Simulation summary

compound  symmetry  system  method  result
WMo  Cmmm  -  PBEsol  average DOS within approximately ±0.2 eV of the Fermi level 0.549 states/eV per atom; avg. Fermi velocity v_F 7.702 10⁵ m/s; G_VRH 140.4 GPa; aggregate Young's modulus Y (VRH) 364.9 GPa; polycrystalline Poisson's ratio ν (Hill average) 0.299; longitudinal sound speed in the polycrystalline material 5.728 km s⁻¹
BaRuAs  P4/nmm  +2% biaxial strain in the (001) plane  OFR2  average DOS within approximately ±0.2 eV of the Fermi level 0.671 states/eV per atom; ΔE vs. the undeformed cell 8.143 meV/atom; mean in-plane stress (negative in compression) 2.401 GPa
Sc₆SiGeC₂  Fm3̄m  +1.6% biaxial strain in the (001) plane, other dimensions held  WC  average DOS within approximately ±0.2 eV of the Fermi level 0.495 states/eV per atom
MgSc2Ga  P4/mmm  -  HSE06  average DOS within approximately ±0.2 eV of the Fermi level 0.587 states/eV per atom; avg. Fermi velocity v_F 3.704 10⁵ m/s; G_VRH 40.96 GPa; aggregate Young's modulus Y (VRH) 102.0 GPa; elastic stiffness c11 125.3 GPa; elastic stiffness c12 15.89 GPa